Relaxed structures from a DFT study of S on Zn's site at the S core of the 30° Shockley partial in ZnS (F-43m)

They can include metastable forms and reference structures, such as a clean host or a free molecule. Learned potentials proposed many of the starting structures, and made any amorphous part.

The defect in the dipole's cell (S289Zn287, charge +1, net moment 1 μB), relaxed in r2SCAN:
576
Lattice="20.4859 -18.6917 0.9476 19.2474 18.6917 -1.1336 0 0 15.2456" pbc="T T T"
Zn 12.67 9.682 -0.506
Zn 25.896 9.773 -0.498
S 12.702 12.042 -0.48
S 21.53 5.826 -0.376
Zn 17.079 6.561 -0.403
Zn 23.71 6.637 -0.421
S 17.096 8.906 -0.42
S 23.709 8.96 -0.429
Zn 19.295 9.694 -0.398
S 19.328 12.032 -0.368
S 25.913 12.091 -0.446
Zn 14.924 12.789 -0.395
Zn 21.528 12.835 -0.383
S 21.583 15.168 -0.312
Zn 17.2 15.921 -0.287
S 24.041 -0.396 -0.067
Zn 19.65 0.377 -0.071
Zn 26.164 0.454 -0.101
S 17.493 -0.439 -0.019
S 22.032 -3.509 0.129
Zn 24.217 -2.733 0.124
S 13.706 0.202 0.095
S 28.759 -3.42 0.212
Zn 17.623 -2.765 0.181
Zn 28.739 -5.804 0.281
Zn 13.285 -8.968 0.437
Zn 15.485 -5.95 0.369
S 15.471 -3.633 0.364
S 11.072 -9.709 0.522
S 13.269 -6.657 0.507
Zn 31.003 -2.772 0.539
Zn 8.869 -5.821 0.616
S 35.461 -3.554 0.633
Zn 11.096 -2.717 0.636
S 8.892 -3.502 0.705
Zn 4.539 -2.709 0.784
S 31.189 -0.396 0.823
S 37.793 -0.429 0.778
Zn 35.623 0.368 0.821
Zn 9.004 0.456 0.833
S 4.632 -0.373 0.886
S 11.127 -0.421 0.945
Zn 2.452 0.402 0.934
S 35.747 2.696 1.007
S 9.238 2.772 1.077
Zn 4.804 3.533 1.058
Zn 11.51 3.495 1.129
Zn 31.465 3.602 1.132
S 31.437 5.897 1.214
Zn 7.09 6.646 1.162
Zn 29.264 0.636 1.324
S 11.512 5.851 1.274
S 29.247 2.881 1.356
Zn 13.745 6.543 1.413
Zn 27.004 6.694 1.372
S 13.773 8.904 1.411
S 27.004 9 1.398
S 16.055 2.66 1.49
S 18.21 5.797 1.514
S 24.835 5.863 1.483
Zn 20.402 6.591 1.528
S 20.405 8.925 1.508
Zn 15.983 9.669 1.482
Zn 22.597 9.731 1.482
S 16.02 12.017 1.512
S 22.624 12.06 1.517
Zn 18.23 12.802 1.541
Zn 24.82 12.871 1.47
S 22.715 2.719 1.617
Zn 18.247 3.463 1.582
Zn 24.866 3.549 1.552
S 18.286 15.142 1.613
Zn 20.498 15.948 1.602
S 27.331 -0.369 1.833
Zn 22.91 0.4 1.819
S 20.755 -0.411 1.853
Zn 16.458 0.395 1.891
S 23.075 -15.954 2.025
S 25.369 -3.475 2.046
Zn 20.902 -2.74 2.025
S 14.319 -0.614 2.023
Zn 18.71 -15.199 2.08
S 25.36 -12.817 2.087
Zn 20.968 -12.068 2.114
S 27.61 -9.693 2.145
Zn 23.193 -8.943 2.126
S 23.197 -6.601 2.113
Zn 25.395 -5.828 2.12
S 18.726 -3.537 2.093
Zn 27.575 -2.735 2.083
S 18.766 -12.871 2.166
S 20.993 -9.733 2.156
Zn 16.601 -8.997 2.24
Zn 29.826 -8.941 2.214
S 29.852 -6.575 2.201
Zn 18.771 -5.866 2.159
Zn 14.405 -12.054 2.258
S 14.39 -9.744 2.33
S 16.592 -6.682 2.271
Zn 14.341 -2.97 2.285
Zn 9.962 -8.934 2.441
Zn 12.16 -5.892 2.434
Zn 32.086 -5.878 2.369
S 32.126 -3.515 2.447
S 9.953 -6.623 2.51
S 12.138 -3.579 2.527
Zn 34.37 -2.78 2.542
Zn 7.822 -2.692 2.622
S 5.618 -3.495 2.68
S 7.899 -0.359 2.741
S 34.496 -0.432 2.715
Zn 38.904 0.372 2.692
S 1.352 -0.405 2.835
Zn 5.725 0.427 2.801
Zn 32.367 0.425 2.751
Zn 12.21 0.368 2.875
Zn 34.698 3.51 2.924
S 32.48 2.735 3.02
S 5.896 2.762 2.964
Zn 8.126 3.534 2.976
S 12.614 2.668 3.084
S 8.182 5.879 3.074
Zn 30.338 6.68 3.135
Zn 10.407 6.62 3.165
S 10.439 8.976 3.185
Zn 28.106 3.647 3.274
S 14.858 5.737 3.335
S 28.129 5.934 3.267
Zn 12.668 9.684 3.308
Zn 25.897 9.772 3.314
S 12.701 12.042 3.333
Zn 14.871 3.365 3.366
S 21.532 5.827 3.436
Zn 17.06 6.537 3.411
Zn 23.712 6.637 3.392
S 17.086 8.887 3.392
S 23.71 8.96 3.383
Zn 19.286 9.685 3.414
S 19.325 12.026 3.443
S 25.912 12.089 3.366
Zn 14.923 12.789 3.417
Zn 21.525 12.832 3.43
S 19.408 2.698 3.508
S 25.993 2.756 3.464
Zn 21.582 3.5 3.513
S 21.582 15.166 3.5
Zn 17.199 15.92 3.525
S 24.03 -0.395 3.744
Zn 19.64 0.378 3.746
Zn 26.155 0.453 3.71
S 17.487 -0.431 3.811
Zn 21.989 -15.177 3.937
S 22.025 -3.506 3.942
Zn 24.211 -2.731 3.935
S 19.782 -15.986 3.978
S 22.058 -12.841 4.013
Zn 24.265 -12.047 3.995
S 24.301 -9.704 4.03
Zn 26.508 -8.924 4.048
S 26.529 -6.568 4.033
Zn 22.071 -5.843 4.016
S 28.76 -3.42 4.024
Zn 17.603 -2.76 3.993
Zn 17.684 -12.084 4.081
S 17.694 -9.761 4.141
Zn 19.889 -8.961 4.066
S 19.88 -6.629 4.066
Zn 28.74 -5.803 4.093
S 15.475 -12.862 4.151
Zn 15.482 -5.916 4.186
S 15.459 -3.61 4.186
S 11.073 -9.706 4.333
Zn 13.286 -8.966 4.251
S 13.274 -6.657 4.321
Zn 8.868 -5.824 4.432
S 35.46 -3.555 4.445
Zn 31.004 -2.772 4.351
S 8.885 -3.505 4.515
Zn 11.089 -2.728 4.47
Zn 4.538 -2.711 4.599
S 31.189 -0.396 4.634
S 37.792 -0.429 4.59
Zn 35.622 0.368 4.633
S 4.635 -0.375 4.705
S 11.1 -0.414 4.7
Zn 2.452 0.4 4.749
Zn 8.966 0.425 4.673
S 35.747 2.697 4.819
S 9.224 2.755 4.885
Zn 4.801 3.533 4.874
Zn 31.465 3.603 4.942
Zn 11.483 3.46 4.98
S 31.438 5.898 5.025
Zn 7.085 6.647 4.98
Zn 29.263 0.636 5.132
S 11.514 5.817 5.069
S 29.248 2.881 5.166
Zn 13.744 6.532 5.226
Zn 27.005 6.695 5.185
S 13.77 8.892 5.219
S 27.007 9.001 5.21
S 16.064 2.658 5.312
S 18.207 5.795 5.325
S 24.836 5.863 5.295
Zn 20.398 6.59 5.338
S 20.403 8.924 5.319
Zn 15.98 9.662 5.294
Zn 22.596 9.73 5.294
S 16.018 12.011 5.323
S 22.623 12.059 5.329
Zn 24.82 12.869 5.283
S 22.713 2.719 5.431
Zn 18.249 3.458 5.394
Zn 24.864 3.548 5.365
Zn 18.227 12.798 5.352
S 18.285 15.139 5.424
Zn 20.496 15.946 5.414
S 14.253 -0.553 5.633
S 27.329 -0.37 5.64
Zn 22.897 0.398 5.633
S 20.74 -0.408 5.672
Zn 16.306 0.345 5.704
S 23.073 -15.955 5.837
Zn 20.888 -2.737 5.839
Zn 18.709 -15.198 5.891
S 25.357 -12.818 5.899
Zn 20.968 -12.067 5.925
Zn 23.192 -8.943 5.936
S 23.196 -6.601 5.922
Zn 25.394 -5.827 5.93
S 18.711 -3.526 5.911
S 25.368 -3.475 5.855
Zn 27.573 -2.735 5.893
S 18.766 -12.87 5.975
S 20.993 -9.733 5.965
S 27.609 -9.693 5.958
Zn 29.823 -8.937 6.029
S 29.851 -6.573 6.014
Zn 18.763 -5.854 5.974
Zn 14.407 -12.052 6.069
S 14.391 -9.742 6.142
Zn 16.596 -8.977 6.054
S 16.582 -6.661 6.091
Zn 14.333 -2.755 6.111
Zn 12.168 -5.871 6.244
Zn 32.085 -5.879 6.182
Zn 9.965 -8.928 6.253
S 9.96 -6.618 6.321
S 12.158 -3.568 6.334
S 32.126 -3.516 6.259
Zn 34.37 -2.781 6.354
Zn 7.824 -2.7 6.443
S 5.618 -3.498 6.493
S 34.496 -0.432 6.527
Zn 38.903 0.371 6.504
S 1.351 -0.406 6.647
S 7.897 -0.369 6.58
Zn 5.728 0.423 6.627
Zn 12.409 0.361 6.595
Zn 32.367 0.425 6.562
Zn 34.697 3.511 6.735
S 32.48 2.735 6.831
S 5.895 2.759 6.775
Zn 8.126 3.526 6.798
S 12.615 2.694 6.898
S 8.184 5.872 6.883
Zn 30.339 6.681 6.946
Zn 10.411 6.606 6.968
S 10.44 8.966 6.99
Zn 28.107 3.646 7.085
S 14.861 5.752 7.149
S 28.13 5.933 7.078
Zn 12.669 9.676 7.12
Zn 25.897 9.774 7.125
S 12.701 12.036 7.143
Zn 14.86 3.385 7.164
S 21.529 5.825 7.247
Zn 17.064 6.539 7.223
Zn 23.708 6.636 7.203
S 17.087 8.889 7.204
S 23.709 8.959 7.194
Zn 19.286 9.686 7.226
S 25.917 12.091 7.177
Zn 14.923 12.786 7.229
Zn 21.525 12.831 7.241
S 19.402 2.696 7.322
S 25.994 2.756 7.275
Zn 21.577 3.497 7.326
S 19.324 12.025 7.255
S 21.58 15.165 7.311
Zn 17.199 15.919 7.337
S 24.035 -0.397 7.548
Zn 26.158 0.453 7.518
S 17.445 -0.428 7.621
Zn 19.601 0.374 7.562
Zn 21.988 -15.177 7.749
S 22.025 -3.508 7.749
Zn 24.21 -2.733 7.745
S 19.781 -15.987 7.789
S 22.057 -12.842 7.824
Zn 24.263 -12.047 7.809
S 24.3 -9.704 7.841
S 26.527 -6.567 7.844
Zn 22.07 -5.845 7.825
S 28.759 -3.419 7.834
Zn 17.577 -2.747 7.814
Zn 17.684 -12.085 7.889
S 17.695 -9.762 7.945
Zn 19.889 -8.962 7.875
Zn 26.506 -8.923 7.86
S 19.881 -6.631 7.872
Zn 28.738 -5.801 7.904
S 15.474 -12.862 7.963
Zn 15.463 -5.868 7.998
S 15.42 -3.559 8.005
S 11.074 -9.706 8.144
Zn 13.288 -8.962 8.061
S 13.272 -6.655 8.13
Zn 8.876 -5.816 8.243
Zn 31.003 -2.772 8.162
S 35.46 -3.557 8.256
S 8.902 -3.499 8.329
Zn 11.114 -2.716 8.265
Zn 4.537 -2.712 8.411
S 11.216 -0.398 8.423
S 31.189 -0.395 8.445
S 37.792 -0.43 8.401
Zn 35.622 0.368 8.444
S 4.629 -0.377 8.521
Zn 9.053 0.406 8.481
Zn 2.45 0.4 8.562
S 35.747 2.696 8.63
S 9.233 2.747 8.694
Zn 4.803 3.532 8.687
Zn 11.482 3.472 8.797
Zn 31.465 3.603 8.754
S 31.437 5.897 8.836
Zn 7.088 6.644 8.791
Zn 29.262 0.636 8.944
S 11.513 5.829 8.877
S 29.248 2.88 8.978
Zn 13.745 6.53 9.047
Zn 27.004 6.693 8.995
S 13.771 8.892 9.033
S 27.005 8.998 9.02
S 16.042 2.654 9.111
S 18.202 5.787 9.138
S 24.835 5.863 9.105
Zn 20.393 6.586 9.149
S 20.401 8.92 9.13
Zn 15.98 9.662 9.107
Zn 22.594 9.728 9.104
S 16.019 12.011 9.135
S 22.623 12.057 9.139
Zn 24.82 12.869 9.092
S 22.715 2.718 9.242
Zn 18.234 3.446 9.206
Zn 24.865 3.548 9.175
Zn 18.228 12.798 9.164
S 18.286 15.139 9.236
Zn 20.497 15.946 9.226
Zn 22.907 0.398 9.436
S 20.756 -0.412 9.464
S 27.329 -0.37 9.451
Zn 16.256 0.337 9.476
S 23.073 -15.955 9.648
Zn 20.887 -2.741 9.645
Zn 18.709 -15.199 9.702
S 25.357 -12.819 9.71
Zn 20.968 -12.068 9.737
Zn 23.192 -8.943 9.748
S 23.196 -6.601 9.733
Zn 25.394 -5.827 9.742
S 18.714 -3.537 9.712
S 25.368 -3.475 9.666
Zn 27.573 -2.735 9.705
S 18.766 -12.871 9.785
S 20.993 -9.733 9.775
S 27.609 -9.695 9.768
Zn 29.824 -8.94 9.834
S 29.851 -6.575 9.822
Zn 18.763 -5.861 9.779
Zn 14.405 -12.051 9.881
Zn 16.595 -8.982 9.856
S 16.581 -6.668 9.882
Zn 14.325 -2.778 9.94
S 14.389 -9.742 9.954
Zn 32.085 -5.879 9.991
Zn 9.963 -8.932 10.063
S 9.957 -6.625 10.134
Zn 12.166 -5.877 10.051
S 12.154 -3.581 10.139
S 32.126 -3.516 10.069
Zn 34.369 -2.781 10.164
S 5.62 -3.498 10.302
Zn 7.828 -2.692 10.252
S 14.354 -0.554 10.251
S 34.495 -0.432 10.338
Zn 38.903 0.371 10.316
S 7.922 -0.367 10.372
Zn 12.275 0.342 10.436
Zn 5.755 0.421 10.426
Zn 32.366 0.425 10.374
S 1.35 -0.406 10.46
Zn 34.697 3.509 10.546
S 32.479 2.734 10.642
S 5.9 2.758 10.584
Zn 8.135 3.518 10.611
S 12.583 2.691 10.703
S 8.185 5.87 10.691
Zn 10.409 6.616 10.779
Zn 30.338 6.678 10.757
S 10.439 8.976 10.799
Zn 28.107 3.645 10.896
S 28.128 5.932 10.89
Zn 12.668 9.683 10.929
Zn 25.894 9.769 10.936
Zn 14.826 3.35 10.97
S 14.857 5.732 10.965
Zn 17.055 6.532 11.034
Zn 23.709 6.635 11.013
S 17.086 8.884 11.015
S 23.707 8.957 11.005
Zn 19.285 9.683 11.037
S 12.701 12.042 10.954
S 25.91 12.084 10.988
Zn 14.923 12.788 11.039
S 19.406 2.693 11.132
S 25.994 2.756 11.087
Zn 21.577 3.499 11.135
S 21.53 5.826 11.057
S 19.325 12.024 11.066
Zn 21.526 12.831 11.052
S 21.584 15.165 11.122
Zn 17.199 15.92 11.148
Zn 26.158 0.453 11.33
S 17.534 -0.449 11.402
S 24.035 -0.395 11.36
Zn 19.664 0.372 11.368
S 19.782 -15.986 11.6
Zn 21.989 -15.178 11.561
S 22.058 -12.842 11.636
Zn 24.266 -12.048 11.62
Zn 22.071 -5.845 11.636
S 22.026 -3.508 11.557
S 28.759 -3.421 11.645
Zn 17.604 -2.761 11.626
Zn 24.212 -2.732 11.555
Zn 17.684 -12.087 11.699
S 24.301 -9.704 11.653
Zn 19.889 -8.965 11.686
Zn 26.509 -8.925 11.671
S 19.881 -6.634 11.681
S 26.528 -6.568 11.655
Zn 28.739 -5.804 11.715
S 15.474 -12.863 11.773
S 17.694 -9.765 11.751
Zn 15.48 -5.934 11.81
S 15.462 -3.635 11.818
Zn 13.283 -8.966 11.874
S 13.268 -6.659 11.947
S 11.071 -9.71 11.956
Zn 31.003 -2.773 11.973
Zn 11.071 -2.665 12.021
Zn 8.866 -5.826 12.05
S 35.46 -3.555 12.067
S 8.884 -3.517 12.139
Zn 4.542 -2.711 12.22
S 37.791 -0.43 12.212
S 4.641 -0.375 12.323
S 11.2 -0.428 12.29
S 31.189 -0.396 12.257
Zn 9.102 0.386 12.287
Zn 35.622 0.368 12.255
Zn 2.46 0.4 12.37
S 35.747 2.696 12.441
S 9.23 2.743 12.506
Zn 4.808 3.53 12.495
Zn 11.483 3.458 12.62
Zn 31.465 3.601 12.565
S 31.436 5.896 12.648
Zn 7.093 6.643 12.599
S 11.507 5.842 12.681
Zn 29.263 0.635 12.755
S 29.247 2.88 12.789
Zn 13.736 6.537 12.85
Zn 27.004 6.693 12.807
S 13.772 8.901 12.841
S 27.004 8.998 12.832
S 16.042 2.643 12.937
S 18.207 5.789 12.947
S 24.835 5.863 12.917
S 20.404 8.922 12.941
Zn 15.981 9.667 12.915
Zn 22.596 9.729 12.915
S 16.02 12.016 12.945
Zn 24.82 12.871 12.902
Zn 18.234 3.452 13.011
Zn 24.866 3.549 12.987
Zn 20.397 6.587 12.959
S 22.624 12.059 12.951
Zn 18.229 12.801 12.974
S 18.287 15.141 13.047
Zn 20.498 15.948 13.035
S 22.716 2.719 13.052
S 20.772 -0.413 13.293
S 27.329 -0.37 13.263
Zn 16.445 0.364 13.256
Zn 22.921 0.401 13.256
S 23.077 -15.955 13.46
Zn 18.709 -15.199 13.513
S 25.361 -12.819 13.521
Zn 20.968 -12.068 13.547
S 23.196 -6.601 13.544
S 18.732 -3.544 13.529
S 25.369 -3.475 13.477
Zn 20.904 -2.742 13.459
Zn 27.574 -2.736 13.515
S 18.765 -12.871 13.596
S 20.992 -9.734 13.587
S 27.611 -9.695 13.579
Zn 23.192 -8.943 13.559
Zn 29.827 -8.942 13.649
S 29.851 -6.575 13.635
Zn 18.773 -5.871 13.594
Zn 25.394 -5.828 13.553
S 14.313 -0.602 13.589
Zn 14.405 -12.056 13.692
Zn 16.602 -9.006 13.672
S 16.596 -6.693 13.703
Zn 14.322 -2.965 13.72
S 14.389 -9.747 13.765
Zn 32.085 -5.879 13.804
Zn 9.962 -8.935 13.875
S 9.952 -6.626 13.945
Zn 12.155 -5.874 13.864
S 12.118 -3.566 13.941
S 32.126 -3.516 13.881
Zn 34.37 -2.78 13.976
S 5.621 -3.496 14.116
Zn 7.829 -2.692 14.055
S 34.495 -0.432 14.15
Zn 38.904 0.372 14.125
S 7.917 -0.363 14.18
Zn 5.748 0.424 14.236
Zn 32.366 0.424 14.185
S 1.352 -0.405 14.267
S 5.901 2.76 14.398
Zn 8.137 3.525 14.404
Zn 34.697 3.508 14.358
S 32.479 2.734 14.454
S 12.605 2.792 14.509
S 8.189 5.874 14.505
Zn 10.421 6.608 14.588
Zn 30.338 6.678 14.569
S 10.442 8.971 14.616
Zn 28.108 3.646 14.708
S 28.129 5.933 14.701
Zn 14.799 3.431 14.764
S 14.884 5.792 14.77
S 19.403 2.695 14.942
S 25.995 2.756 14.898
Zn 21.579 3.499 14.945
S 19.782 -15.985 15.411
Zn 21.99 -15.177 15.37
S 22.058 -12.841 15.447
Zn 24.266 -12.048 15.429
Zn 22.075 -5.847 15.449
Zn 17.686 -12.093 15.513
S 24.301 -9.703 15.464
Zn 19.891 -8.967 15.499
Zn 26.509 -8.924 15.481
S 19.885 -6.636 15.498
S 26.528 -6.568 15.466
S 15.474 -12.865 15.585
S 17.698 -9.771 15.571
